{"formula": "cubic diamond (C)", "case": "Si_C–B_C, charge 0, spin 1/2, about C3v symmetry, nucleus: C with 3 C at 1.53 to 1.55 Å and 1 B at 1.54 Å, 1.54 Å from the atom with the most spin, mean of 3 alike", "xc": "HSE", "principal ¹³C hyperfine coupling constant of smallest magnitude [MHz]": -3.95, "¹³C hyperfine principal value A_2 (intermediate in magnitude) [MHz]": -4.86, "principal ¹³C hyperfine coupling constant of largest magnitude [MHz]": 11.8, "core spin-polarisation contribution to the ¹³C Fermi contact term [MHz]": -4.54}